First-principles data

We ran r²SCAN on β-LaS2 (for T = 300 K) and found that its lattice thermal conductivity κL of an individual 100 nm crystallite along the a axis is 2.2 W/mK, its lattice contribution to the thermal conductivity along b within one grain of size 100 nm is 1.6 W/mK and its lattice contribution to the thermal conductivity along c within one grain of size 100 nm is 2.4 W/mK.
When hole-type charge carriers in elpasolite Cs2NaBiCl6 is calculated with r2SCAN with spin–orbit coupling, the thermopower at 900 K for a doping level of 1e+18 cm⁻³ is 775 μV K⁻¹, the thermopower at 900 K for a doping level of 1e+19 cm⁻³ is 577 μV K⁻¹, the thermopower at 900 K for a doping level of 1e+20 cm⁻³ is 378 μV K⁻¹ and the thermopower at 900 K for a doping level of 1e+21 cm⁻³ is 171 μV K⁻¹.
When Ag2CuTaS4 [Pmn21] (for T = 300 K) is calculated with r²SCAN, the lattice contribution to the thermal conductivity parallel to a is 0.63 W/mK, the κ_lat (b axis) is 0.41 W/mK and the κ_lat (c axis) is 0.62 W/mK.
We ran r²SCAN on Sc2O2Te [I4/mmm] and found that its Fröhlich coupling constant α for holes is 1.67, its hole-polaron binding energy Eb is 60 meV, its effective mass of the hole polaron is 0.66 m_0 and its average LO phonon energy is 34 meV.
We ran r2SCAN+rVV10 on ordered Sn0.75Ge0.25Se [Pm] (remark: without LO-TO splitting) and found that its ω_max(Γ) is 210 cm-1.
We ran r²SCAN on MgSnTeO6 [P-31c] (at 300 K) and found that its lattice thermal conductivity κL of an individual 100 nm crystallite along the a axis is 7.3 W/mK, its lattice contribution to the thermal conductivity along b within one grain of size 100 nm is 7.3 W/mK and its lattice contribution to the thermal conductivity along c within one grain of size 100 nm is 3.2 W/mK.
When CaAl2S4 [Fddd] (for T = 300 K) is calculated with r²SCAN, the median heat-carrier speed in the most thermally conductive direction is 2.4 km s⁻¹ and the median τph (heat carriers, highest-κ direction) is 6.2 ps.
We ran r2SCAN+rVV10 on ordered CdTe0.5S0.5 [I-42d] (remark: without LO-TO splitting) and found that its ω_max(Γ) is 274 cm-1.
We ran r2SCAN+U on V2MoF8 [C2/m] (for T = 600 K) and found that its frequency ω at which the normalized cumulative κL reaches 50% is 61 cm-1 and its frequency ω at which the normalized cumulative κL reaches 90% is 235 cm-1.
When Cu2PdO4 [P-1] is calculated with r²SCAN, the u_rms(O) along a at 298 K is 0.078 Å, the rms displacement of O along the b axis at 298 K is 0.074 Å and the root-mean-square displacement of oxygen along the c axis at 298 K is 0.076 Å.
When Sr2Cu3O4Cl2 [I4/mmm] (for T = 600 K) is calculated with r²SCAN, the median heat-carrier speed in the most thermally conductive direction is 2.3 km s⁻¹ and the median τph (heat carriers, highest-κ direction) is 2.4 ps.
When monazite-type SrCrO4 (for T = 300 K) is calculated with r²SCAN, the cubic anharmonic force as a percentage of the harmonic force at classical thermal displacements is 14, the four-phonon percentage of the total scattering rate of heat-carrying phonons is 21 and the tunnelling contribution as a percentage of thermal conductivity is 28.
When KLaGeS4 [P21] is calculated with r2SCAN and r2SCAN+rVV10 (remark: signs depend on the cell's orientation), the linear electrooptic coefficient r22 (electronic only) is -1.02 pm/V, the linear electrooptic coefficient r12 (electronic only) is 0.39 pm/V, the linear electrooptic coefficient r32 (electronic only) is 0.42 pm/V, the linear electrooptic coefficient r61 (electronic only) is 0.40 pm/V, the linear electrooptic coefficient r52 (electronic only) is 0.02 pm/V and the linear electrooptic coefficient r43 (electronic only) is 0.33 pm/V.
When YSiBO5 [P31] is calculated with r²SCAN (remark: signs depend on the cell's orientation), the d11 is 1.6 pC/N, the d14 is 0.3 pC/N, the d15 is 0.5 pC/N, the d22 is -0.3 pC/N, the d31 is -1.4 pC/N and the d33 is 1.3 pC/N.
When ZnInGaTe2Se2 [C2] is calculated with r2SCAN+rVV10, the specific isochoric heat capacity cv at T = 298 K is 0.252 kJ/(kg K).
When Tl3BSe3 [P21/m] is calculated with r2SCAN+rVV10 and r2SCAN, the αe is 1.32, the conduction-band polaron binding energy is 18 meV, the e⁻ polaron eff. mass is 0.34 m_0, the Fröhlich coupling constant α for holes is 1.77, the hole-polaron binding energy Eb is 24 meV and the effective mass of the hole polaron is 0.67 m_0.